Calculated properties

crystal	space group	case	method	remark	result
reaction Si3H8* → SiH3SiH2* + SiH3* on Ni-terminated δ-Ni2Si(100) (axes b < a < c) precovered with 5.7 Cl per nm²	-	in-plane cell area 1.05 nm²	harmonic transition-state theory on rev-vdW-DF2	this method missed its lab check on clean surfaces' barriers; only an estimate, as no saddle converged	log10 of the reactive sticking coefficient at 300 °C, neglecting site blocking by the layer -0.1
oxidation of the Ge–Si bond in the SiGe cluster model GeH(SiH₃)(OH)-SiH₃ by H₂SO₅ in aqueous solution	-	concerted oxidation pathway, 3 extra explicit waters, 1 mol L⁻¹ pre-associated etchant	LC-ωPBE-D3(BJ)/SMD//B3LYP-D4	this method missed its lab check; the change with temperature is unreliable; ωB97M-V's barriers for Ge and SiGe are far above those from measured etch rates	base-10 logarithm of the per-bond Eyring rate in s⁻¹ at 80 °C and a pre-associated etchant concentration of 1 mol L⁻¹ -2.8; base-10 logarithm of the per-bond Eyring rate in s⁻¹ at 130 °C and a pre-associated etchant concentration of 1 mol L⁻¹ -2.1
In-Ga-Zn oxide (amorphous, 4:1:1 metal atomic ratio)	-	O atom (bonded to 1 In, 1 Ga and 1 Zn; 3.33 Å from the defect) at an O vacancy holding one H (charge -1; as H on metal; the missing O was bonded to 2 In, 1 Ga and 1 Zn; nearest metals Zn at 2.0 Å, In at 2.2 Å, In at 2.3 Å, Ga at 2.5 Å and Ga at 3.3 Å)	LAK on r²SCAN geometries	such values missed their lab check; a learned potential made the glass; it may ionize in a larger cell; metals trap two of the electrons, and in HSE06 such forms are almost never as stable as charge +1	NQCC C_Q for ¹⁷O 4.83 MHz
amorphous In-Ga-Zn oxide (In:Ga:Zn = 1:3:6)	-	Zn atom (bonded to 4 O; to 5 O without the defect; 3.82 Å from the defect) at interstitial H (charge -1; as H on metal; nearest metals Zn at 1.7 Å, Zn at 1.7 Å, Ga at 2.9 Å, Zn at 3.1 Å and Ga at 3.4 Å)	LAK on r²SCAN geometries	such values missed their lab check; a learned potential made the glass; usually not the lowest form at this charge	C_Q(⁶⁷Zn) 51.1 MHz
fluorinated monoclinic HfO₂(1̄11) surface (18.3 F/nm²)	-	surface F atom (bonded to Hf; 0.4 Å below the adsorbate-free surface's top heavy atom; one of 2 alike) beside intact adsorbed benzotriazole, coverage = 0.76/nm2	r²SCAN ΔSCF on r²SCAN+rVV10 geometries	its lab check passed, but had no case like this; the surface is metastable, as it has a lower form; a bond of the surface opens	binding energy Eb of the fluorine 1s level with respect to the vacuum level of the surface without adsorbates (calibrated to one measured line) 691.09 eV
wurtzite GaN	-	pair made of Ca on the Ga site and Zn on the Ga site, ground-state configuration in each charge state	DD-r²SCAN	not checked against measurements	relaxation volume in charge state -1 with the Fermi level at the valence band maximum 12.5 Å3; defect relaxation volume in charge state -1 at EF = E_CBM 6.5 Å3; rate of change of the formation energy with equibiaxial tensile strain in (001), charge -1, Fermi level at the top of the valence band -278 meV/%; dE_f/dε for uniaxial stress ∥ [100] (ε > 0 in tension, q = -1, EF = E_VBM, min. over orientations) -95 meV/%; max ∂E_form/∂ε for [100] uniaxial stress, tension positive, maximum taken over orientations, charge state q = -1, εF = VBM -92 meV/%
C	Fd-3m	Mn on C's site, charge +1, spin 1, about C3v symmetry, nucleus: C with 4 C at 1.54 Å, 3.56 Å from the atom with the most spin, mean of 6 alike	HSE06 hybrid DFT	-	smallest-magnitude principal value of the ¹³C hyperfine tensor -0.21 MHz; intermediate-magnitude principal value of the ¹³C hyperfine tensor -0.26 MHz; ¹³C hyperfine principal value Azz (largest in magnitude) 1.30 MHz; core-polarization contribution to the ¹³C isotropic hyperfine coupling constant -0.03 MHz
antipolar orthorhombic (Pbca) ZrO2 with Si on 3.12% of the cation sites and Ti on 3.12% of the cation sites	-	stress-free, one quasi-random Zr30SiTiO64 cell	r²SCAN+rVV10	not checked against measurements	shortest lattice parameter of the pseudocubic cell 5.012 Å; intermediate pseudocubic lattice parameter 5.074 Å; longest pseudocubic lattice parameter 5.231 Å
amorphous SiO₂ surface with a free OH density of 1.4 nm⁻²	-	one impact of a neutral 50 eV Ar atom, incident at 55° from the normal, on a line that passes 1.36 Å from O 3.6 Å below the top and 1.60 Å from O 4.2 Å below the top, slab at 0 K, depths below the host's highest atom, negative above it	r²SCAN molecular dynamics	one trajectory, not a mean; a learned potential made the glass	instantaneous penetration depth of the projectile at 0.8 fs -2.67 Å; instantaneous penetration depth of the projectile at 5 fs -2.29 Å; instantaneous penetration depth of the projectile at 9.2 fs -1.92 Å; instantaneous penetration depth of the projectile at 13.4 fs -1.55 Å; instantaneous penetration depth of the projectile at 17.6 fs -1.19 Å; instantaneous penetration depth of the projectile at 21.8 fs -0.83 Å
2H-AlN	-	Sr on the Al site, spin state with total moment 1 μB for defect charge 0 and 0 μB for defect charge -1	r2SCAN meta-GGA	such barriers missed their lab check, and real ones can be far lower	Marcus-theory energy barrier to hole capture, initial charge -1 0.03 eV
the reaction SiH2CH3* → CH3* + SiH2* on Si/Ti-terminated C54-TiSi2(131) (axes a < b < c)	-	-	harmonic transition-state theory on optB88-vdW//rev-vdW-DF2	the same calculation in rev-vdW-DF2 missed its lab check on barriers; the saddle has no imaginary mode on a rigid slab	log10 of the rate constant of the forward reaction in s⁻¹ at 200 °C 7.6; log10 of the rate constant of the forward reaction in s⁻¹ at 300 °C 8.5; log10 of the rate constant of the forward reaction in s⁻¹ at 400 °C 9.1; log10 of the backward rate constant in site⁻¹ s⁻¹ at 300 °C and unit coverages 9.8
an interstitial H2 molecule in amorphous InGaZnO4	-	-	HSE06 hybrid DFT	a learned potential made the glass; not checked against measurements	std. dev. among sites neighboring voids of the lowest single-hop Ea for H₂ migration (charge 0) 0.33 eV